Calculated properties

Ge2CO2 (I-4m2), ultrathin sheet, 5 layers | PBE+D3(BJ) (remark: doubtful) | mh* (harmonic average over directions): 0.515 m_e
InGaSe2 (indium gallium selenide) (P63mc) | PBE+D3 | mh* (harmonic average over directions): 0.139 m_e
In3GaN4 (indium gallium nitride) (Cm) | r²SCAN | mh* (harmonic average over directions): 0.129 m_e
W2Se3Te, sheet | r²SCAN | mh* (harmonic average over directions): 0.432 m_e
K2O6BrCl (R3m) | r2SCAN+D3(BJ)-ATM | mh* (harmonic average over directions): 1.953 m_e | highest Γ-point phonon frequency of the simulation cell: 942.7 1/cm | energy of mixing ΔE_mix (reference states: KO3Br and KO3Cl, both in space group R3m): 7.195 meV per atom
FeAs4 (iron arsenide) (C2/c) | PBE (remark: doubtful: the gap is so narrow that the bands may be inverted) | mh* (harmonic average over directions): 2.255 m_e
SnGeSSe (Pmc21), ultrathin sheet, 3 layers | PBE | mh* (harmonic average over directions): 0.426 m_e
SrHfSi3O9 (P-6c2) | LDA | mh* (harmonic average over directions): 2.658 m_e
BaCaW2O8 (I-4) | optB86b-vdW (remark: doubtful) | mh* (harmonic average over directions): 2.426 m_e
SnSi3O8 (P2) | r²SCAN (remark: doubtful) | mh* (harmonic average over directions): 1.419 m_e
SnSb2Te4 (R-3m), ultrathin sheet, 1 layer | r2SCAN+rVV10 | mh* (harmonic average over directions): 0.162 m_e
H4MgCdO4 (C2/m), ultrathin sheet, 2 layers | PBEsol+D3(BJ) (remark: doubtful) | mh* (harmonic average over directions): 1.058 m_e
Ge4SSe3 (Pmc21) | rev-vdW-DF2 | mh* (harmonic average over directions): 0.371 m_e
Sn2GeN4 (P21/m) | mBJ (remark: doubtful) | mh* (harmonic average over directions): 3.810 m_e
Sb4SeSTe4 (Pm) | PBE | mh* (harmonic average over directions): 0.184 m_e | isotropic shear modulus μ (Hill approximation): 8.76 GPa | Hill Young's modulus EH: 21.54 GPa | highest Γ-point phonon frequency of the simulation cell: 241.9 1/cm | energy of mixing ΔE_mix (reference states: Sb2SeTe2 and Sb2STe2, both in space group P21/m): 0.509 meV per atom | ν (Hill average): 0.230
LaLuZr2O7 (lanthanum lutetium zirconium oxide) (Imma) | PW91 (remark: doubtful) | mh* (harmonic average over directions): 1.341 m_e
In3Ga2AlP6 (indium gallium aluminum phosphide) (Pm) | PBE | mh* (harmonic average over directions): 0.177 m_e | energy of mixing ΔE_mix (reference states: Ga5AlP6 and In5AlP6, both in space group Pm): 14.69 meV per atom
1T-GeI2 | LDA (remark: doubtful) | mh* (harmonic average over directions): 0.861 m_e
HfSnSe2S2 (Cm) | AM05 | mh* (harmonic average over directions): 0.296 m_e
Be2Zn4TeS2Se3 (Cm) | PBE (remark: doubtful) | mh* (harmonic average over directions): 0.340 m_e
Ga6P5N (P31m) | PBEsol | mh* (harmonic average over directions): 0.264 m_e | isotropic shear modulus μ (Hill approximation): 56.78 GPa | Hill Young's modulus EH: 142.1 GPa | highest Γ-point phonon frequency of the simulation cell: 548.1 1/cm | energy of mixing ΔE_mix (reference states: GaN and GaP, both in space group P63mc): 63.09 meV per atom | ν (Hill average): 0.251
4H-SnS2, ultrathin sheet, 2 layers | PBEsol+D3 | mh* (harmonic average over directions): 0.458 m_e
Pb5S4Se (C2/m) | PBE (remark: doubtful) | mh* (harmonic average over directions): 0.136 m_e
ZrTi3O8 (zirconium titanium oxide) (C222) | PBE (remark: doubtful) | mh* (harmonic average over directions): 2.585 m_e